{"compound": "61.4HfO2-16.3Bi2O3-18.1ZrO2-4.2Ta2O5 glass (mol%)", "method": "r2SCAN with HSE06's shift", "remark": "a learned potential made the glass", "computed Tauc optical gap [eV]": 4.08, "optical constant n at 633 nm": 2.231}